Compound  System  Functional  Remark  E_ads of the molecule (negative = bound) [eV]
amorphous TiO2 with 4.1 OH per nm²  MoOF4 adsorbed, 1.46 nm² cell  HSE06-D3(BJ)//r²SCAN+rVV10  not checked against measurements; one patch of a glass that a learned potential made  -1.38
bare Mo(110)  bis(ethylbenzene)molybdenum adsorbed on a full inhibitor layer of pyridine (bound by pyridine → C5H4N* + ½ H2; 4.6 per nm²), less one molecule per cell,, 1.54 nm² cell  rev-vdW-DF2//r²SCAN+rVV10  not checked against measurements; a structure isn't fully relaxed  -0.53